First-principles data

crystal & system & method & remark & result \\
\hline
the transition state of the gas-phase ligand exchange MoO2F2 + SiCl4 → MoO2ClF + SiCl3F & singlet path & ωB97X-D3(BJ) & - & r_Mo–F (breaking bond) 2.16 Å; Mo-F Mayer bond order (breaking bond) 0.27; r_Si–Cl (breaking bond) 2.33 Å; Si-Cl Mayer bond order (breaking bond) 0.63; length of the forming Mo–Cl bond 2.43 Å; Mayer bond order (MBO) of the Mo–Cl bond being formed 0.65 \\
amorphous In-Ga-Zn oxide (In:Ga:Zn = 1:1:2) & In atom (bonded to 6 O; 3.72 Å from the defect) at an O vacancy holding two H (charge 0; as two H on metals; the missing O was bonded to 1 In, 1 Ga and 2 Zn; nearest metals In at 2.1 Å, Zn at 2.1 Å, Zn at 2.1 Å, Ga at 2.5 Å and Zn at 3.4 Å) & LAK on r²SCAN geometries & such values missed their lab check, which had only other elements; a learned potential made the glass & C_Q(¹¹⁵In) 151 MHz \\